Calculated properties

[PBEsol] MoTe2, sheet, +0.8% uniaxial strain in its plane, at right angles to a shortest lattice vector: mean distance to the closest neighbouring atom = 2.706 Å, thickness between the outermost atoms = 3.603 Å, minimum first-shell coordination distance d_min of Mo = 2.706 Å, longest center-to-vertex distance in the Mo coordination polyhedron = 2.712 Å, resulting in-plane strain in the transverse direction = -0.163 %
[r2SCAN] CdI2, two-dimensional (2D) nanosheet: mean distance to the closest neighbouring atom = 3.015 Å, thickness between the outermost atoms = 3.434 Å, a = 4.291 Å, mean bond length between the I site and its 3 nearest neighbours = 3.015 Å
[r2SCAN] beta-HgS (space group F-43m, No. 216) (remark: doubtful): mean distance to the closest neighbouring atom = 2.577 Å
[PBEsol] Ta6Ti (space group R-3, No. 148), +2.25% biaxial strain in the (0001) plane, other dimensions held: mean distance to the closest neighbouring atom = 2.820 Å, minimum first-shell coordination distance d_min of Ta = 2.820 Å, longest center-to-vertex distance in the Ta coordination polyhedron = 2.903 Å